Computed values

Within PBE0-D3(BJ) on r2SCAN+rVV10 geometries, one He atom in non-crystalline SiO2 of normal mass density from a bond-switching simulation (remark: the same calculation in r2SCAN+rVV10 missed its lab check on average over such films; the glass is a bond-switching model) is found to have a barrier to permeation (highest point of the easiest path through the glass, relative to the free gas, median over 5 cells) of 0.10 eV and a barrier to diffusion (highest point of the easiest path through the glass, relative to the lowest site, median over 5 cells) of 0.14 eV.